Fm-3m MnS(100) on a P3_121 Te(10-10) substrate; r2SCAN+rVV10; W_sep: 0.371 J m-2; shortest interfacial contact distance: 3.04 Å; dipole-induced potential shift at the interface: 0.137 eV